DFT results

Dissolved Na in NiSi2 in Fm-3m (rich limits set by the pure elements or spontaneous vacancies, ignoring other compounds) was studied in PBEsol on r2SCAN geometries (remark: the same calculation in r2SCAN missed its lab check), where its Q (V_Si mechanism, equilibrium, Ni-rich, from the most stable site) equals 1.35 eV and its Q (V_Si mechanism, equilibrium, Si-rich, from the most stable site) equals 2.02 eV.